Calculated properties

We ran MACE-MPA-0+D3(BJ) (machine-learned potential) on La3Y2LuO9 (P3m1) and found that its elastic stiffness constant C44 is 22.05 GPa and its Poisson's ratio νH in the Hill approximation is 0.357.
We ran PBEsol+DMFT on Fe5CoNi2 (P2/m) (distant dopant pair) and found that its largest long-lived d-shell local moment in the paramagnetic state is 2.196 μB and its highest instantaneous on-site magnetic moment of the d electrons is 2.564 μB.